Simulation summary

At the DD-PBE0 on HSE06 geometries level, an Ag dopant on a Si site in zinc-blende Si₀.₅Ge₀.₅ (an ordered alloy, charge -2, spin 1/2, about C1 symmetry, nucleus: Ag with 4 Ge at 2.44 to 2.49 Å, part of the defect, 2.49 Å from the atom with the most spin) (remark: transition-metal guests' couplings missed their lab check; the orbital term is left out, and may be large) shows an isotropic ¹⁰⁷Ag hyperfine coupling a of 8.69 MHz and an axial ¹⁰⁷Ag hyperfine coupling b (A∥ = a + 2b) of -12.8 MHz.